Computed values

## S4SnZr, two-dimensional crystal
PBE results
ionisation energy: 6.60 eV

## Cl6CoCr, two-dimensional crystal, cell parameters taken from TiCrCl6
PBEsol results
ionisation energy: 6.53 eV